Within r2SCAN-D4/SMD//B3LYP-D4, the reaction with liquid water that breaks the Hf–N bond in a Hf(OH)₃-NH₂ cluster representing the oxidized surface of hafnium nitride (+3 explicit H2O, pure H2O, hydrolysis) (remark: this method missed its lab check; includes the metal's uptake of water; the metal may hold too few waters) is found to have a relative Gibbs energy of the pre-reactive complex (25 °C, separated reactants as zero) of -125.3 kJ/mol, a free energy change from the separate reactants to the Hf-N bond-breaking transition state at 25 °C of -74.0 kJ/mol and a Gibbs free energy of the product complex relative to the separated reactants at 25 °C of -115.4 kJ/mol.

the aqueous oxidation of the Si-Si bond of Si(GeH3)(SiH3)(OH)-SiH3 (a cluster model of SiGe) by HO2⁻ (extra explicit H2O: 3, etchant: 1 mol/L, reaction type: multistep oxidation) was studied in r2SCAN-D4/SMD//B3LYP-D4 (remark: this method missed its lab check), where its relative Gibbs energy of the pre-reactive complex (25 °C, separated reactants as zero) equals -22.0 kJ/mol, its Gibbs free energy of the first transition state (Si-O bond formation) relative to the separated reactants at 25 °C equals 16.3 kJ/mol, its free energy of the adduct intermediate relative to the isolated reactants at 25 °C equals -8.5 kJ/mol, its ΔG‡ of TS2 for Si–O formation with Si–Si cleavage, O–O cleavage and H transfer at 25 °C, measured from the separated reactants equals -16.9 kJ/mol and its Gibbs free energy of the product complex relative to the separated reactants at 25 °C equals -524.2 kJ/mol.

Within PBE0-D3(BJ)/SMD//B3LYP-D4, the aqueous cleavage of the Si-O bond of Si(OSiH3)F2-OSiH3 (a cluster model of SiO2) by H2F3⁻ (3 further explicit waters, etchant at 1 mol/L, associative path) (remark: this method missed its lab check) is found to have a relative Gibbs energy of the pre-reactive complex (25 °C, separated reactants as zero) of 28.5 kJ/mol, a Gibbs energy of activation for TS1 measured from the separated reactants (Si-F formation and H transfer, 25 °C) of 39.5 kJ/mol, a Gibbs free energy of the first intermediate (adduct) relative to the separated reactants at 25 °C of 11.9 kJ/mol, a Gibbs free energy change from the free reactants to the second transition state (formation of the Si–F bond and 2 hydrogen transfers) at 25 °C of 40.0 kJ/mol, a second-intermediate free energy referenced to the free reactants (adduct, 25 °C) of 14.1 kJ/mol and a ΔG(INT3, adduct) vs. separated reactants at 25 °C of 14.5 kJ/mol.

Within LC-ωPBE-D3(BJ)/SMD//B3LYP-D4, the aqueous oxidation of the Si-Si bond of SiH(OSiH3)2-SiH3 (a cluster model of silicon's native oxide) by HO2⁻ (extra explicit H2O: 3, etchant: 1 mol/L, reaction type: multistep oxidation) (remark: this method missed its lab check) is found to have a relative Gibbs energy of the pre-reactive complex (25 °C, separated reactants as zero) of 28.0 kJ/mol, a free energy of the adduct intermediate relative to the isolated reactants at 25 °C of -0.9 kJ/mol, a ΔG(isolated reactants → TS2) at 25 °C (Si-O forms while Si-Si and O-O break in TS2) of 50.1 kJ/mol and a Gibbs free energy of the product complex relative to the separated reactants at 25 °C of -545.7 kJ/mol.

Si-O scission by HO₂⁻(aq) (no O-O scission in the anion, SiO₂ modeled as the cluster Si(OH)F₂-OSiH₃) (associative attack at 1 molar etchant, with 3 more water molecules included explicitly) was studied in ωB97M-V/C-PCM//B3LYP-D4 (remark: this method missed its lab check), where its relative Gibbs energy of the pre-reactive complex (25 °C, separated reactants as zero) equals -42.0 kJ/mol, its Gibbs free energy of the first transition state (Si-O bond formation) relative to the separated reactants at 25 °C equals 8.4 kJ/mol, its Gibbs free energy of the first intermediate (adduct) relative to the separated reactants at 25 °C equals -39.1 kJ/mol, its relative free energy of TS2 at 25 °C (Si-O bond formation, separated reactants taken as zero) equals -13.4 kJ/mol, its second-intermediate free energy referenced to the free reactants (adduct, 25 °C) equals -13.2 kJ/mol and its ΔG(TS3, 2 H transfers) vs. separated reactants at 25 °C equals 26.0 kJ/mol.

Within PBE0-D3(BJ)/SMD//B3LYP-D4, the aqueous cleavage of the Ge-Si bond of GeH(GeH3)2-SiH3 (a cluster model of SiGe) by F⁻ (3 further explicit waters, etchant at 1 mol/L, direct path with no adduct) (remark: this method missed its lab check) is found to have a relative Gibbs energy of the pre-reactive complex (25 °C, separated reactants as zero) of 30.8 kJ/mol, a Gibbs energy of the first intermediate relative to the separated reactants (with the bond broken and a new group on the center, 25 °C) of 170.8 kJ/mol, a second-intermediate free energy referenced to the free reactants (bond broken, entering group bonded to the centre, 25 °C) of 177.3 kJ/mol, a Gibbs free energy of TS3 (H transfer) relative to the separated reactants at 25 °C of 179.5 kJ/mol and a Gibbs free energy of the product complex relative to the separated reactants at 25 °C of 82.3 kJ/mol.

the aqueous cleavage of the Si-Si bond of SiH2(OH)-Si(OH)3 (a cluster model of silicon) by F⁻ (3 further explicit waters, etchant at 1 mol/L, associative path) was studied in DLPNO-CCSD(T)/CBS//B3LYP-D4 plus ωB97M-V/SMD solvation (remark: this method missed its lab check), where its relative Gibbs energy of the pre-reactive complex (25 °C, separated reactants as zero) equals 11.8 kJ/mol, its Gibbs free energy of the first intermediate (adduct) relative to the separated reactants at 25 °C equals 25.7 kJ/mol, its Gibbs free energy of TS2 (Si–Si bond cleavage) relative to the separated reactants at 25 °C equals 78.0 kJ/mol, its second-intermediate free energy referenced to the free reactants (bond broken, entering group bonded to the centre, 25 °C) equals 69.7 kJ/mol, its ΔG(TS3, 2 H transfers) vs. separated reactants at 25 °C equals 73.9 kJ/mol and its Gibbs free energy of the product complex relative to the separated reactants at 25 °C equals -107.1 kJ/mol.

Within ωB97M-V/C-PCM//B3LYP-D4, HF₂⁻-induced splitting of Si(CH₃)₂(NH₂)-NHSiH₃ (SiCN model cluster) at its Si–N bond under aqueous conditions (associative attack at 1 molar etchant, with 3 more water molecules included explicitly) (remark: this method missed its lab check) is found to have a relative Gibbs energy of the pre-reactive complex (25 °C, separated reactants as zero) of 31.8 kJ/mol, a Gibbs free energy of the first transition state (Si-F bond formation) relative to the separated reactants at 25 °C of 65.7 kJ/mol, a Gibbs free energy of the first intermediate (adduct) relative to the separated reactants at 25 °C of 2.1 kJ/mol, a second-intermediate free energy referenced to the free reactants (adduct, 25 °C) of 76.6 kJ/mol and a Gibbs free energy of the product complex relative to the separated reactants at 25 °C of -4.0 kJ/mol.

Within LC-ωPBE-D3(BJ)/SMD//B3LYP-D4, the wet-etch step in which HF in water breaks the Si-Cl bond of SiCl(OH)₂-Cl (associative attack at 1 molar etchant, with 3 more water molecules included explicitly) (remark: this method missed its lab check) is found to have a relative Gibbs energy of the pre-reactive complex (25 °C, separated reactants as zero) of 15.4 kJ/mol, a free energy of activation from the separated reactants to the first transition state at 25 °C (Si–F bond formation with 2 hydrogen transfers) of 46.9 kJ/mol, a free energy of the adduct intermediate relative to the isolated reactants at 25 °C of 3.9 kJ/mol, a ΔG_TS2 relative to the free reactants (Si-Cl breaking, T = 25 °C) of 6.3 kJ/mol and a Gibbs free energy of the product complex relative to the separated reactants at 25 °C of -27.7 kJ/mol.

Within r2SCAN-D4/SMD//B3LYP-D4, the reaction Si(GeH₃)(OH)₂-H + F⁻ (Si-H cleavage, aqueous, SiGe cluster model) (associative attack at 1 molar etchant, with 3 more water molecules included explicitly) (remark: this method missed its lab check) is found to have a relative Gibbs energy of the pre-reactive complex (25 °C, separated reactants as zero) of 6.4 kJ/mol, a Gibbs free energy of the first transition state (Si-F bond formation) relative to the separated reactants at 25 °C of 29.6 kJ/mol, a Gibbs free energy of the first intermediate (adduct) relative to the separated reactants at 25 °C of 19.9 kJ/mol, a ΔG_TS2 relative to the free reactants (Si-H breaking, T = 25 °C) of 52.9 kJ/mol, a second-intermediate free energy referenced to the free reactants (bond broken, entering group bonded to the centre, 25 °C) of 37.1 kJ/mol and a Gibbs free energy of TS3 (H transfer) relative to the separated reactants at 25 °C of 54.6 kJ/mol.

the aqueous cleavage of the In-O bond of In(OH)2(H2O)-OGa(OH)2(H2O) (a cluster model of an oxide of In, Ga, Zn or Sn, such as IGZO or ITO) by HF2⁻ (3 extra explicit H2O, [etchant] = 1 M, incoming ligand coordinates to the metal first) was studied in PBE0-D3(BJ)/SMD//B3LYP-D4 (remark: this method missed its lab check; includes the metal's uptake of water; the metal may hold too few waters; forms with a further bridge, which can be much lower, were left out), where its relative Gibbs energy of the pre-reactive complex (25 °C, separated reactants as zero) equals -48.2 kJ/mol, its Gibbs free energy of the first transition state (In-F bond formation and In-O bond cleavage) relative to the separated reactants at 25 °C equals -13.3 kJ/mol, its relative Gibbs energy of intermediate 1 (bond intact, new group other than H2O on the metal center, 25 °C, separated reactants = 0) equals -60.8 kJ/mol, its relative free energy of TS2 at 25 °C (In-F bond formation, separated reactants taken as zero) equals -29.1 kJ/mol, its free energy of intermediate 2, with the bond unbroken and a new non-aqua ligand on the metal centre, relative to the isolated reactants at 25 °C equals -65.1 kJ/mol and its Gibbs free energy change from the isolated reactants to transition state 3 (indium–oxygen bond scission) at 25 °C equals -28.5 kJ/mol.

Within ωB97M-V/SMD//B3LYP-D4, the aqueous cleavage of the Ge-Sn bond of Ge(OH)3-SnH3 (a cluster model of GeSn) by HF2⁻ (3 further explicit waters, etchant at 1 mol/L, associative path) (remark: this method missed its lab check) is found to have a relative Gibbs energy of the pre-reactive complex (25 °C, separated reactants as zero) of 18.4 kJ/mol, a Gibbs free energy of the first transition state (Ge-F bond formation) relative to the separated reactants at 25 °C of 39.4 kJ/mol, a Gibbs free energy of the first intermediate (adduct) relative to the separated reactants at 25 °C of 34.7 kJ/mol, a ΔG_TS2 relative to the free reactants (Ge-Sn breaking, T = 25 °C) of 109.8 kJ/mol, a second-intermediate free energy referenced to the free reactants (bond broken, entering group bonded to the centre, 25 °C) of 99.1 kJ/mol and a free energy of the third transition state (Ge–F bond forming, hydrogen transfer) with respect to the isolated reactants at 25 °C of 109.1 kJ/mol.

the aqueous cleavage of the Si-O bond of Si(OSiH3)F2-OSiH3 (a cluster model of SiO2) by water (helped by ethylenediamine) (3 further explicit waters, etchant at 1 mol/L, associative path) was studied in LC-ωPBE-D3(BJ)/SMD//B3LYP-D4 (remark: this method missed its lab check), where its relative Gibbs energy of the pre-reactive complex (25 °C, separated reactants as zero) equals 31.4 kJ/mol, its Gibbs free energy of the first transition state (Si-O bond formation) relative to the separated reactants at 25 °C equals 38.8 kJ/mol, its Gibbs free energy of the first intermediate (adduct) relative to the separated reactants at 25 °C equals 20.5 kJ/mol, its ΔG(TS2, 2 H transfers) vs. separated reactants at 25 °C equals 16.0 kJ/mol, its second-intermediate free energy referenced to the free reactants (adduct, 25 °C) equals -31.6 kJ/mol and its ΔG(INT3, adduct) vs. separated reactants at 25 °C equals -17.0 kJ/mol.

Within LC-ωPBE-D3(BJ)/SMD//B3LYP-D4, the aqueous cleavage of the Si-C bond of Si(OH)3-C≡CH (a cluster model of a low-k film, as made or after a plasma) by OH⁻ (3 further explicit waters, etchant at 1 mol/L, associative path) (remark: this method missed its lab check) is found to have a relative Gibbs energy of the pre-reactive complex (25 °C, separated reactants as zero) of -16.0 kJ/mol, a Gibbs energy of activation for TS1 measured from the separated reactants (Si-O formation and H transfer, 25 °C) of 41.9 kJ/mol, a free energy of the adduct intermediate relative to the isolated reactants at 25 °C of 3.1 kJ/mol, a Gibbs free energy of TS2 (Si–C bond cleavage with H transfer) relative to the separated reactants at 25 °C of 30.9 kJ/mol and a Gibbs free energy of the product complex relative to the separated reactants at 25 °C of -63.3 kJ/mol.

water attack on Si(SiH₃)(OH)₂-H (a cluster analogue of silicon) with Si–H bond rupture in aqueous media (associative reaction in pure water with 3 more waters included explicitly) was studied in ωB97M-V/SMD//B3LYP-D4 (remark: this method missed its lab check), where its relative Gibbs energy of the pre-reactive complex (25 °C, separated reactants as zero) equals 10.1 kJ/mol, its free energy of the adduct intermediate relative to the isolated reactants at 25 °C equals 91.5 kJ/mol, its ΔG‡ of TS2 (Si–H scission with H transfer, 25 °C) measured from the separated reactants equals 96.8 kJ/mol and its Gibbs free energy of the product complex relative to the separated reactants at 25 °C equals -72.5 kJ/mol.

the aqueous reaction Si(OH)₃-NHSiF₃ + F⁻ (Si–N cleavage, SiN_x cluster model) (associative attack at 1 molar etchant, with 3 more water molecules included explicitly) was studied in ωB97M-V/C-PCM//B3LYP-D4 (remark: this method missed its lab check), where its relative Gibbs energy of the pre-reactive complex (25 °C, separated reactants as zero) equals -0.9 kJ/mol, its Gibbs free energy of the first transition state (Si-F bond formation) relative to the separated reactants at 25 °C equals 59.2 kJ/mol, its free energy of the adduct intermediate relative to the isolated reactants at 25 °C equals 5.1 kJ/mol, its ΔG_TS2 relative to the free reactants (Si-N breaking, T = 25 °C) equals 63.3 kJ/mol and its Gibbs free energy of the product complex relative to the separated reactants at 25 °C equals 2.5 kJ/mol.

Within ωB97M-V/C-PCM//B3LYP-D4, the aqueous cleavage of the In-N bond of [In(OH)3-NH2]⁻ (a cluster model of InN in an alkali) by HF (3 further explicit waters, etchant at 1 mol/L, a path on which the metal first binds the new group) (remark: this method missed its lab check; includes the metal's uptake of water; the metal may hold too few waters) is found to have a relative Gibbs energy of the pre-reactive complex (25 °C, separated reactants as zero) of -85.3 kJ/mol, a Gibbs free energy of the first transition state (In-F bond formation) relative to the separated reactants at 25 °C of -57.0 kJ/mol, a relative free energy of the pre-cleavage intermediate carrying a new non-aqua ligand on the metal (25 °C, sum of isolated reactants set to zero) of -104.1 kJ/mol, a ΔG_TS2 relative to the free reactants (In-N breaking, T = 25 °C) of -67.1 kJ/mol and a Gibbs free energy of the product complex relative to the separated reactants at 25 °C of -64.0 kJ/mol.

the reaction in water of the OH⁻ anion with the silicon nitride model compound Si(NH₂)₃-NHSiF₃ to break the Si–N bond (associative attack at 1 molar etchant, with 3 more water molecules included explicitly) was studied in ωB97M-V/C-PCM//B3LYP-D4 (remark: this method missed its lab check), where its relative Gibbs energy of the pre-reactive complex (25 °C, separated reactants as zero) equals 23.3 kJ/mol, its Gibbs energy of activation for TS1 measured from the separated reactants (Si-O formation and H transfer, 25 °C) equals 72.2 kJ/mol, its free energy of the adduct intermediate relative to the isolated reactants at 25 °C equals 28.7 kJ/mol, its ΔG_TS2 relative to the free reactants (Si-N breaking, T = 25 °C) equals 52.6 kJ/mol and its Gibbs free energy of the product complex relative to the separated reactants at 25 °C equals -15.7 kJ/mol.

the B-O bond-breaking reaction of water with the borosilicate glass model B(OH)₂-OSi(OH)₃ in aqueous solution (aided by NH₃) (associative attack at 1 molar etchant, with 3 more water molecules included explicitly) was studied in ωB97M-V/SMD//B3LYP-D4 (remark: this method missed its lab check), where its relative Gibbs energy of the pre-reactive complex (25 °C, separated reactants as zero) equals 13.4 kJ/mol, its Gibbs energy of activation for TS1 measured from the separated reactants (B-O formation and H transfer, 25 °C) equals 40.8 kJ/mol, its free energy of the adduct intermediate relative to the isolated reactants at 25 °C equals 4.5 kJ/mol, its ΔG_TS2 relative to the free reactants (B-O breaking, T = 25 °C) equals 40.0 kJ/mol and its Gibbs free energy of the product complex relative to the separated reactants at 25 °C equals 16.2 kJ/mol.

the Si–O bond-breaking reaction of water with SiF₃-OSiH₃ (a cluster mimicking SiO₂) promoted by aqueous ethane-1,2-diamine (associative attack at 1 molar etchant, with 3 more water molecules included explicitly) was studied in ωB97M-V/C-PCM//B3LYP-D4 (remark: this method missed its lab check), where its relative Gibbs energy of the pre-reactive complex (25 °C, separated reactants as zero) equals 32.3 kJ/mol, its Gibbs free energy of the first intermediate (adduct) relative to the separated reactants at 25 °C equals -51.7 kJ/mol, its ΔG‡ of TS2 (Si–O bond making with H transfer, 25 °C) measured from the separated reactants equals -8.1 kJ/mol, its second-intermediate free energy referenced to the free reactants (adduct, 25 °C) equals -35.6 kJ/mol, its ΔG(isolated reactants → TS3) at 25 °C with Si-O bond breaking and H transfer in TS3 equals -7.8 kJ/mol and its Gibbs free energy of the product complex relative to the separated reactants at 25 °C equals -38.2 kJ/mol.

the aqueous cleavage of the Si-O bond of Si(CH3)2-O in the ring Si(CH3)2O(SiH2O)2 (a cluster model of a low-k organosilicate) by OH⁻ (associative attack at 1 molar etchant, with 3 more water molecules included explicitly) was studied in ωB97M-V/C-PCM//B3LYP-D4 (remark: this method missed its lab check), where its relative Gibbs energy of the pre-reactive complex (25 °C, separated reactants as zero) equals 42.1 kJ/mol, its Gibbs free energy of the first transition state (Si-O bond formation) relative to the separated reactants at 25 °C equals 59.2 kJ/mol, its free energy of the adduct intermediate relative to the isolated reactants at 25 °C equals 39.9 kJ/mol, its ΔG_TS2 relative to the free reactants (Si-O breaking, T = 25 °C) equals 42.3 kJ/mol and its Gibbs free energy of the product complex relative to the separated reactants at 25 °C equals -17.3 kJ/mol.

Within LC-ωPBE-D3(BJ)/SMD//B3LYP-D4, the aqueous cleavage of the Si-O bond of Si(OH)2-O in the ring Si(OH)2O(SiH2O)2 (a cluster model of strained SiO2) by HF with H3O⁺ (3 further explicit waters, etchant at 1 mol/L, its parts already together, associative path) (remark: this method missed its lab check) is found to have a relative Gibbs energy of the pre-reactive complex (25 °C, separated reactants as zero) of 30.9 kJ/mol, a Gibbs energy of activation for TS1 measured from the separated reactants (Si-F formation and H transfer, 25 °C) of 65.5 kJ/mol, a Gibbs free energy of the first intermediate (adduct) relative to the separated reactants at 25 °C of 51.0 kJ/mol, a free energy of the hydrogen-transfer transition state TS2 with respect to the isolated reactants at 25 °C of 54.8 kJ/mol, a second-intermediate free energy referenced to the free reactants (adduct, 25 °C) of 47.0 kJ/mol and a Gibbs free energy of the product complex relative to the separated reactants at 25 °C of 3.8 kJ/mol.

Within ωB97M-V/SMD//B3LYP-D4, the aqueous cleavage of the Ge-Ge bond of Ge(GeH3)(OH)2-GeH3 (a cluster model of germanium) by HCl (3 further explicit waters, etchant at 1 mol/L, its parts already together, direct path with no adduct) (remark: this method missed its lab check) is found to have a relative Gibbs energy of the pre-reactive complex (25 °C, separated reactants as zero) of 2.6 kJ/mol, a Gibbs free energy change from the isolated reactants to the first transition state, where the germanium–chlorine bond forms and the germanium–germanium bond breaks, at 25 °C of 124.0 kJ/mol, a ΔG of the intermediate vs. separated reactants (bond broken, new group bound to the center, 25 °C) of 118.9 kJ/mol and a Gibbs free energy of the product complex relative to the separated reactants at 25 °C of -15.1 kJ/mol.

the oxidation of the Ge–Si bond in the SiGe cluster model GeH(SiH₃)₂-SiH₃ by H₂O₂ in aqueous solution (microsolvated by 3 additional waters, 1 mol/L etchant, concerted oxidation) was studied in ωB97M-V/C-PCM//B3LYP-D4 (remark: this method missed its lab check), where its relative Gibbs energy of the pre-reactive complex (25 °C, separated reactants as zero) equals 34.1 kJ/mol, its Gibbs energy of the transition state relative to the separated reactants (Ge-O forms, Si-O forms, Ge-Si breaks, O-O breaks and 4 H transfers, 25 °C) equals 140.0 kJ/mol and its Gibbs free energy of the product complex relative to the separated reactants at 25 °C equals -386.4 kJ/mol.

the aqueous NbO(OH)₂-ONbO(OH)₂ + HF reaction (Nb–O cleavage, Nb₂O₅ cluster model) (3 extra explicit H2O, [etchant] = 1 M, incoming ligand coordinates to the metal first) was studied in r2SCAN-D4/SMD//B3LYP-D4 (remark: this method missed its lab check; includes the metal's uptake of water; the metal may hold too few waters; forms with a further bridge, which can be much lower, were left out), where its relative Gibbs energy of the pre-reactive complex (25 °C, separated reactants as zero) equals 1.3 kJ/mol, its free energy of activation from the separated reactants to the first transition state at 25 °C (Nb–F bond formation with 2 hydrogen transfers) equals 20.0 kJ/mol, its relative free energy of the pre-cleavage intermediate carrying a new non-aqua ligand on the metal (25 °C, sum of isolated reactants set to zero) equals -34.8 kJ/mol and its Gibbs free energy of the product complex relative to the separated reactants at 25 °C equals -20.5 kJ/mol.

Within r2SCAN-D4/SMD//B3LYP-D4, the aqueous Ge(OH)₂F-OGe(OH)₃ + HCl reaction (Ge–O cleavage, GeO₂ cluster model) (3 more waters included explicitly, 1 mol dm⁻³ etchant with its components already associated, proceeds associatively) (remark: this method missed its lab check) is found to have a relative Gibbs energy of the pre-reactive complex (25 °C, separated reactants as zero) of 4.2 kJ/mol, a Gibbs free energy of the first transition state (Ge-Cl bond formation) relative to the separated reactants at 25 °C of 9.0 kJ/mol, a Gibbs free energy of the first intermediate (adduct) relative to the separated reactants at 25 °C of -3.6 kJ/mol, a free energy of the hydrogen-transfer transition state TS2 with respect to the isolated reactants at 25 °C of 4.3 kJ/mol, a second-intermediate free energy referenced to the free reactants (adduct, 25 °C) of 6.4 kJ/mol and a Gibbs free energy change from the isolated reactants to transition state 3 (germanium–oxygen bond scission) at 25 °C of 27.6 kJ/mol.

the aqueous cleavage of the Si-O bond of Si(CH3)3-OSiH3 (a cluster model of a low-k organosilicate) by H2O2 (keeping its O-O bond) (associative attack at 1 molar etchant, with 3 more water molecules included explicitly) was studied in ωB97M-V/SMD//B3LYP-D4 (remark: this method missed its lab check), where its relative Gibbs energy of the pre-reactive complex (25 °C, separated reactants as zero) equals 29.5 kJ/mol, its free energy of the adduct intermediate relative to the isolated reactants at 25 °C equals 136.5 kJ/mol and its Gibbs free energy of the product complex relative to the separated reactants at 25 °C equals 44.6 kJ/mol.

Within LC-ωPBE-D3(BJ)/SMD//B3LYP-D4, the aqueous cleavage of the Ga-O bond of Ga(OH)2(H2O)-OZn(OH)(H2O)2 (a cluster model of an oxide of In, Ga, Zn or Sn, such as IGZO or ITO) by acid hydrolysis with H3O⁺ (3 more waters included explicitly, 1 mol dm⁻³ etchant, proceeds by hydrolysis) (remark: this method missed its lab check; includes the metal's uptake of water; the metal may hold too few waters; forms with a further bridge, which can be much lower, were left out) is found to have a relative Gibbs energy of the pre-reactive complex (25 °C, separated reactants as zero) of -40.9 kJ/mol, a free energy change from the separate reactants to the Ga-O bond-breaking transition state at 25 °C of 23.5 kJ/mol and a Gibbs free energy of the product complex relative to the separated reactants at 25 °C of -29.6 kJ/mol.

Within DLPNO-CCSD(T)/CBS//B3LYP-D4 plus ωB97M-V/SMD solvation, the aqueous-phase oxidation of Si(OH)₃-SiH₃ (a model cluster for silicon) by HO₂⁻ at the Si-Si bond (multistep oxidation pathway, [etchant] = 1 M, without additional explicit water) (remark: this method missed its lab check; with so few waters the separated reactants lie too high, so the etchant seems too reactive) is found to have a relative Gibbs energy of the pre-reactive complex (25 °C, separated reactants as zero) of -31.3 kJ/mol, a Gibbs energy of activation for TS1 measured from the separated reactants (Si-O formation and H transfer, 25 °C) of 3.2 kJ/mol, a free energy of the adduct intermediate relative to the isolated reactants at 25 °C of -32.9 kJ/mol, a ΔG‡ of TS2 for Si–O formation with Si–Si cleavage, O–O cleavage and H transfer at 25 °C, measured from the separated reactants of -17.6 kJ/mol and a Gibbs free energy of the product complex relative to the separated reactants at 25 °C of -585.2 kJ/mol.

Within DLPNO-CCSD(T)/CBS//B3LYP-D4 plus ωB97M-V/SMD solvation, Si–C bond cleavage by aqueous HF₂⁻ in the low-k organosilicate cluster model Si(CH₃)₂(OH)-CH₃ (direct reaction in 1 M etchant without forming an adduct, 3 extra explicit solvent waters) (remark: this method missed its lab check) is found to have a relative Gibbs energy of the pre-reactive complex (25 °C, separated reactants as zero) of 22.8 kJ/mol, a Gibbs energy of the transition state relative to the separated reactants (Si-F forms, Si-C breaks and H transfer, 25 °C) of 166.6 kJ/mol and a Gibbs free energy of the product complex relative to the separated reactants at 25 °C of -86.2 kJ/mol.

Within ωB97M-V/C-PCM//B3LYP-D4, Ge–Sn bond cleavage in GeH₂(OH)-SnH₃ (a cluster model of GeSn) by F⁻ in aqueous solution (direct reaction in 1 M etchant without forming an adduct, 3 extra explicit solvent waters) (remark: this method missed its lab check) is found to have a relative Gibbs energy of the pre-reactive complex (25 °C, separated reactants as zero) of 28.2 kJ/mol, a Gibbs free energy of the first transition state (Ge-F bond formation and Ge-Sn bond cleavage) relative to the separated reactants at 25 °C of 92.4 kJ/mol, a ΔG of the intermediate vs. separated reactants (bond broken, new group bound to the center, 25 °C) of 72.7 kJ/mol, a ΔG‡ of TS2 (Ge–O bond making with H transfer, 25 °C) measured from the separated reactants of 111.8 kJ/mol and a Gibbs free energy of the product complex relative to the separated reactants at 25 °C of 35.4 kJ/mol.

water-induced In–P bond scission in aqueous In(OH)₂(H₂O)-PH₂ (a molecular model of InP) (no further explicit waters, etchant at 1 mol/L, hydrolysis) was studied in ωB97M-V/SMD//B3LYP-D4 (remark: this method missed its lab check; includes the metal's uptake of water; the metal may hold too few waters), where its relative Gibbs energy of the pre-reactive complex (25 °C, separated reactants as zero) equals 5.1 kJ/mol, its ΔG(separated reactants → TS, 25 °C) for concerted In–O formation, In–P cleavage and H transfer equals 133.2 kJ/mol and its Gibbs free energy of the product complex relative to the separated reactants at 25 °C equals 47.1 kJ/mol.